{"formula": "CaCo2Si2N", "sg": "#139", "case": "(100) slab, 5.5 Å thick layer", "xc": "r2SCAN+rVV10", "E_vac − E_F [eV]": 4.30}
{"formula": "IrCu3", "sg": "P4/nmm", "case": "(100) surface, 8.0 Å film", "xc": "r2SCAN", "E_vac − E_F [eV]": 4.69}
{"formula": "Sr2Ag", "sg": "Pnma", "case": "(100) surface, 8.8 Å film", "xc": "HISS", "E_vac − E_F [eV]": 2.64}
{"formula": "PtCu5Zn6", "sg": "Immm", "case": "(001) surface, 17.2 Å film", "xc": "SG4", "E_vac − E_F [eV]": 4.44}
{"formula": "NiAgAl3", "sg": "#160", "case": "(11-20) slab, 7.1 Å thick layer", "xc": "HSE12s", "E_vac − E_F [eV]": 4.11}
{"formula": "TiCu4", "sg": "#62", "case": "(001) slab, 6.4 Å thick layer", "xc": "r2SCAN+rVV10", "E_vac − E_F [eV]": 4.85}
{"formula": "La2RhPtP2", "sg": "#187", "case": "(11-20) slab, 8.3 Å thick layer", "xc": "r2SCAN+D3(BJ)", "E_vac − E_F [eV]": 3.63}
{"formula": "Ru3Co2Ni", "sg": "#156", "case": "(11-20) slab, 3.9 Å thick layer", "xc": "r2SCAN", "E_vac − E_F [eV]": 4.38}
{"formula": "Nb8V2Mo", "sg": "C2/m", "case": "(100) surface, 15.1 Å film", "xc": "HSE06", "E_vac − E_F [eV]": 4.07}
{"formula": "Ag6Al", "sg": "I4/mmm", "case": "(001) surface, 13.5 Å film", "xc": "LDA", "E_vac − E_F [eV]": 4.63}
{"formula": "SrAgBi", "sg": "#129", "case": "(001) slab, 15.0 Å thick layer", "xc": "PBEsol", "E_vac − E_F [eV]": 2.49}
{"formula": "Mg3PtAu2", "sg": "#123", "case": "(110) slab, 11.2 Å thick layer", "xc": "HSE06", "E_vac − E_F [eV]": 4.12}
{"formula": "IrGa2", "sg": "#189", "case": "(10-10) slab, 18.4 Å thick layer", "xc": "LDA", "E_vac − E_F [eV]": 4.86}
{"formula": "Ca2Ni2Zn", "sg": "#71", "case": "(100) slab, 6.1 Å thick layer", "xc": "HSE06", "remark": "doubtful", "E_vac − E_F [eV]": 3.24}
{"formula": "Ca3PdIn3Sn2", "sg": "#189", "case": "(10-10) slab, 6.5 Å thick layer", "xc": "rev-vdW-DF2", "E_vac − E_F [eV]": 3.68}
{"formula": "ScFe4As2", "sg": "#136", "case": "(100) slab, 3.5 Å thick layer", "xc": "PBEsol", "E_vac − E_F [eV]": 4.38}